Calculated properties

isolated neutral Mg–Ga diatomic system, lowest electronic state found, head-on collision, by centre-of-mass energy
functional: scalar-relativistic CCSD(T)
remark: not checked against measurements
distance of closest approach at 1000 eV: 0.451 angstrom
distance of closest approach at 3000 eV: 0.2982 angstrom

isolated neutral Te–Pb diatomic system, lowest electronic state found, head-on collision, by centre-of-mass energy
functional: scalar-relativistic CCSD(T)
remark: not checked against measurements; lacks spin-orbit coupling, which matters here
distance of closest approach at 1 eV: 2.040 angstrom
distance of closest approach at 3 eV: 1.967 angstrom
distance of closest approach at 10 eV: 1.807 angstrom
distance of closest approach at 30 eV: 1.585 angstrom
distance of closest approach at 100 eV: 1.302 angstrom

an isolated pair of neutral V and Zn atoms, lowest electronic state found, head-on collision, by centre-of-mass energy
functional: scalar-relativistic PBE0
remark: not checked against measurements
distance of closest approach at 1 eV: 2.032 angstrom
distance of closest approach at 3 eV: 1.829 angstrom
distance of closest approach at 10 eV: 1.525 angstrom
distance of closest approach at 30 eV: 1.246 angstrom
distance of closest approach at 100 eV: 0.968 angstrom
distance of closest approach at 300 eV: 0.731 angstrom

isolated neutral Xe–W diatomic system, lowest electronic state found, head-on collision, by centre-of-mass energy
functional: scalar-relativistic LDA
remark: not checked against measurements
distance of closest approach at 300 eV: 1.012 angstrom
distance of closest approach at 1000 eV: 0.754 angstrom
distance of closest approach at 3000 eV: 0.556 angstrom